At the r2SCAN+rVV10 with HSE06 band edges level, the La2SiO5(100) (X1 oxyorthosilicate structure)/Ir(111) interface shows an electron injection barrier of 3.54 eV.
At the r2SCAN+rVV10 level, the HfSi(210) (FeB structure)/Ca(111) interface shows a separation between the metal and substrate slabs of 2.28 Å.
According to r2SCAN+rVV10 with HSE06 band edges, the tetragonal Si3Ge(110) [diamond structure (100)]/orthorhombic MoO3(100) heterojunction has a valence band lineup (Si3Ge measured from MoO3) of 2.68 eV and a conduction band lineup (Si3Ge measured from MoO3) of 0.30 eV.
At the r2SCAN with HSE06 band edges level, the La4Rh3/Si(001) contact (remark: this method failed its lab check) shows an electron injection barrier of 0.46 eV and a hole injection barrier of 0.66 eV.
According to r2SCAN, the interface between amorphous Ga0.8Sc0.2O1.5 and 4H-SiC (remark: a learned potential made the glass) has a mass density of the insulator of 4.606 g/cm³ and an optical dielectric constant of the insulator of 3.448.
At the r2SCAN level, the Sn4As3/6H-SiC(0001) contact shows an interfacial energy of 1.51 J m⁻².
At the HSE06 with spin–orbit coupling level, the interface of CdMgS (Cd fraction 0.875) with MgSe on a (001) InP substrate shows a conduction band lineup (MgSe measured from Cd0.875Mg0.125S) of 1.089 eV, a valence band lineup (Cd0.875Mg0.125S measured from MgSe) of 0.125 eV, a calculated band gap Eg of Cd0.875Mg0.125S of 2.309 eV and a calculated band gap Eg of MgSe of 3.524 eV.
According to r2SCAN with HSE06 band edges, the Cr2AlC/4H-SiC(0001) contact (remark: this method failed its lab check) has an electron injection barrier of 1.28 eV and a hole injection barrier of 1.85 eV.
At the r2SCAN+rVV10 level, the BeO(10−10) (wurtzite structure)/CuZn(110) interface (remark: this method failed a lab check: a work of adhesion's change between two substrates) shows a separation work of 0.62 J m⁻², a work of adhesion Wad (at most 2γ_metal) of 0.62 J m⁻² and a contact angle of 128 °.
According to r2SCAN+rVV10, body-centered tetragonal In(101) on top of tetragonal Dy2O2Te(101) (remark: this method failed a lab check: work of separation) has an ideal work of separation (W_sep) of 0.75 J m⁻².
According to r2SCAN, chlorine at an interfacial interstitial position in the PtSi(110)/Si0.5Ge0.5(111) contact (1.25·10¹⁴ at./cm²) (remark: the Fermi level reaches a band edge; a lone dopant may differ; an idealized interface; this method failed its lab check) has a Schottky barrier height for electrons, φBn of 0.65 eV and a ΦBp of -0.06 eV.
At the r2SCAN+rVV10 with HSE06 band edges level, rhombohedral GaF3(10-14) covered by cubic Fe(110) (remark: this method failed a lab check: a barrier's change between two metals on one substrate) shows an electron injection barrier of 2.02 eV and a hole injection barrier of 5.74 eV.
According to r2SCAN+rVV10, the Si-terminated W5Si3(110) (W5Si3 structure)/Pb(111) interface has a separation work of 1.17 J m⁻², a work of adhesion Wad (at most 2γ_metal) of 0.93 J m⁻², a contact angle of 0 ° and a separation between the metal and substrate slabs of 2.15 Å.
According to r2SCAN+rVV10, WC-type MoP(0001) on top of monoclinic ScAl3N4(010) [wurtzite (11-20)] has a shortest interfacial contact distance of 1.98 Å and an interface dipole of 0.96 eV.
At the r2SCAN+rVV10 with HSE06 band edges level, the trigonal Te(10-10)/SiC(110) [F-43m] heterojunction shows a valence band lineup (Te measured from SiC) of 1.75 eV and a conduction band lineup (Te measured from SiC) of -0.06 eV.
According to r2SCAN, the amorphous HfO2–largely disordered Al3Y interface, with 7 interfacial O atoms per nm² (remark: a learned potential made the glass; this method failed its lab check) has an effective metal work function of 3.351 eV.
According to r2SCAN+rVV10, Re(0001) on Ta-ended TaN(0001) (ε-TaN structure) has a separation work of 6.04 J m⁻², a work of adhesion Wad (at most 2γ_metal) of 6.04 J m⁻², a contact angle of 28 ° and a separation between the metal and substrate slabs of 2.11 Å.
According to r2SCAN+rVV10 with HSE06 band edges, the cubic YN(100)/hexagonal CdS(11-20) heterojunction has a valence band lineup (YN measured from CdS) of 0.59 eV and a conduction band lineup (YN measured from CdS) of -0.53 eV.
At the r2SCAN+rVV10 with HSE06 band edges level, the orthorhombic MoO3(100)/half-Heusler YPtSb(110) heterojunction shows a valence band lineup (MoO3 measured from YPtSb) of -3.33 eV and a conduction band lineup (MoO3 measured from YPtSb) of -0.77 eV.
At the r2SCAN+rVV10 level, fcc Ag(100) on top of trigonal ThCu2P2(0001) shows a shortest interfacial contact distance of 2.53 Å and an interface dipole of -0.14 eV.
At the r2SCAN+rVV10 level, orthorhombic YAlO3(001) on top of fluorite-type NiSi2(110) (remark: an idealized interface; this method failed its lab check) shows a frozen-ion inverse interfacial capacitance of 0.5 m²/F and an interface contribution to EOT (frozen ions) of 0.2 Å.
At the r2SCAN+rVV10 level, cubic TaN(100) on top of orthorhombic Cu2GeTe3(010) shows an ideal work of separation (W_sep) of 0.88 J m⁻², a shortest interfacial contact distance of 2.83 Å and a contact potential difference Φ(TaN) − Φ(Cu2GeTe3) of -1.56 eV.
At the r2SCAN+rVV10 level, rhombohedral Sb(0001) on top of cubic PbSe(111) (remark: this method failed a lab check: work of separation) shows an ideal work of separation (W_sep) of 0.41 J m⁻².
According to r2SCAN+rVV10, Pm-3m LaPd3(111) on Pnnm FeP2(001) (remark: this method failed a lab check: work of separation) has an ideal work of separation (W_sep) of 2.93 J m⁻².